DFT results

am-InGaZnO4, O atom (neighbours Zn at 1.87 Å (which has 4 O), In at 2.07 Å (6 O), In at 2.18 Å (5 O), In at 2.60 Å (6 O)), defect-free, quenched sample 2, 1 eV broadening, energy scale calibrated to ZnO's measured peak by r2SCAN with a full core hole (remark: not checked against measurements; a learned potential made the glass) => peak absorption cross section at the oxygen K edge (1st peak out of 2) 1.09 Mb, O K-edge absorption cross section at the 2nd of 2 peaks 0.75 Mb
amorphous Al2O3 with 7.2 OH per 100 Å² of surface, reaction O-H* + Mo(MeCp)(CO)2(NO) → O-Mo(CO)2(NO)* + MeCpH (Mo(MeCp)(CO)2(NO) = dicarbonyl(methylcyclopentadienyl)(nitrosyl)molybdenum) at a full inhibitor layer of aniline (bound by aniline + OH* → C6H6N* + H2O; 4.5 per nm²), 1.11 nm² cell, gas at 10 Pa by transition-state theory on HSE06-D3(BJ)//r2SCAN+rVV10 (remark: not checked against measurements; from a constrained structure, not a true saddle; one patch of a glass that a learned potential made; the slab has a lower form; with estimated vibrations) => base-10 logarithm of the unimolecular rate constant from the adsorbed state in s⁻¹ at 250 °C -62.2
diamond cubic silicon (space group Fd-3m), B-Fe pair (B_Si–Fe_i), charge 0, spin 3/2, about C3v symmetry, nucleus: Si with 4 Si at 2.36 to 2.39 Å and 1 Fe at 2.81 Å, 2.81 Å from the atom with the most spin, mean of 3 alike by HSE06 hybrid DFT (remark: the isotropic part lacks core polarization) => smallest-magnitude principal value of the ²⁹Si hyperfine tensor -5.01 MHz, ²⁹Si A-tensor principal component of second-largest magnitude -6.98 MHz, ²⁹Si HF tensor principal value Aii (largest in magnitude) -8.01 MHz
the aqueous cleavage of the Si-O bond of Si(OSiH3)(OH)2-OSiH3 (a cluster model of SiO2) by H3PO4, 3 further explicit waters, etchant at 1 mol/L, an alternative to the lowest path found, associative path by PBE0-D3(BJ)/SMD//B3LYP-D4 (remark: this method missed its lab check) => effective activation Gibbs energy at 25 °C (maximum rise above the lowest preceding minimum, reactants included) 74.3 kJ/mol